DFT results

association complex formed by Ga(CH3)F2 and Al(CH3)3 in the gas phase before they exchange ligands to yield Ga(CH3)2F and Al(CH3)2F, total electron spin 0 by ωB97X-D3(BJ) → r_Al–F (bond formed during the reaction) 3.65 angstrom, Mayer bond order (MBO) of the Al–F bond created during the reaction 0.00